## tetragonal Al$_3$Ru$_2$ in I4/mmm, solute Si atoms, chemical potentials bounded by the elemental phases or spontaneous vacancy formation, competing compounds not considered
RPBE on r2SCAN geometries results
remark: the same calculation in r2SCAN missed its lab check
Q (V_Al mechanism, equilibrium, Ru-rich, from the most stable site): 2.83 eV
Al-rich equilibrium activation enthalpy of diffusion via V_Al, with its most stable site as the zero of energy: 3.95 eV